We ran r2SCAN+rVV10 on MgHgGeSiAsP₃ [No. 1] and found that its ΔE_f is -0.24 eV per atom. We ran r2SCAN+rVV10 on the (01-15) surface of La2Al2Si2As [R-3m] and found that its electron work function is 3.35 eV.